H4ZnO2Br2 (C2/m) was studied in HISS, where its theoretical energy band gap equals 5.25 eV.
ordered Mg0.2Cd0.4Zn0.4Te (I-4m2) was studied in r2SCAN, where its theoretical energy band gap equals 1.66 eV.